DFT results

crystal  symmetry  system  theory  result
La5Si2Te  Fmmm  -  vdW-DF-cx  density of electronic states g(E) within roughly 0.4 eV on either side of the Fermi level 1.181 states/eV per atom
Mo₄WNb (010)  Cmm2  4.5-Å-thick slab  PBEsol  specific surface energy 3.00 J/m^2
PtY₂Si (001)  P2₁/m  14.6-Å-thick slab  HSEsol+SOC  computed band gap 0.00 eV
PtSr₃  P312  Ag incorporated on the Pt sublattice, 1 of 6 replaced  r2SCAN  lattice parameter along the a axis 7.487 angstrom; unit cell dimension c 7.139 angstrom; mean distance between the dopant and its 6 nearest neighbours 3.166 angstrom; ΔV/V (per-atom volumes) 1.930 %